Computed values

Formula  Symmetry  Case  Method  Result
AgCdGaTe3  Cm  (010) surface, 8.9 Å film  HSE06  electron affinity 3.5 eV
La3NiSi3  Imm2  (010) surface, 8.7 Å film  r²SCAN  density of states within about 0.2 eV of the Fermi level 0.959 states/eV per atom
ScIrAl2  Cmcm  (001) surface, 7.0 Å film  LDA  density of states within about 0.2 eV of the Fermi level 0.462 states/eV per atom
NbW3Co3NiGe4  Pm  -  PBEsol  calculated band gap 0.0 eV